At the optB88-vdW//rev-vdW-DF2 level, an adlayer of NH on Al-terminated Al3Ta(110) (1.4 nm² cell) (remark: not checked against measurements) shows an average formation energy per adsorbed species at 0.7 per square nanometre, relative to NH3 and H2 in the gas phase of -1.03 eV, an average formation energy per adsorbed species at 2.2 per square nanometre, relative to NH3 and H2 in the gas phase of -1.03 eV and an average formation energy per adsorbed species at 4.3 per square nanometre, relative to NH3 and H2 in the gas phase of -0.91 eV.
At the RPBE//rev-vdW-DF2 level, CH3CHCH2* → CH2CHCH2* + H* on Si-precovered Co/Si-terminated CoSi(100) (15.4 Si/nm²) (in-plane cell area 1.17 nm²) (remark: the surface itself rearranges; the barrier may be too high, as the path starts above the reactants' lowest state; the layer rearranges into a higher form than its reference, and a lower one may exist) shows a forward barrier Ea,fwd, referenced to the adsorbed reactant of 1.57 eV.